Al<sub>2</sub>Ni (space group P-3m1, trigonal), [0001] axis strained by -2.4%, remaining dimensions unchanged | rev-vdW-DF2 | DOS within ~0.2 eV of E<sub>F</sub> 0.409 states/eV per atom